Computed values

bare Rh(111) surface, O atom (bonded to W, and to Rh of the surface) of intact adsorbed WOCl4, adsorbate coverage of 1.01 per nm²; r2SCAN+rVV10 (remark: partly dissociated, with a bond stretched by over 18%; at best metastable, as a reacted form is lower); oxygen–tungsten bond length: 1.74 angstrom; oxygen–rhodium bond distance to the surface: 2.13 angstrom; height above the topmost non-hydrogen atom of the adsorbate-free surface: 2.2 angstrom